Within rev-vdW-DF2, CH3C(CH)N* on Al/Ni-terminated NiAl(110) is found to have a C–N bond length in the adsorbate of 1.38 Å.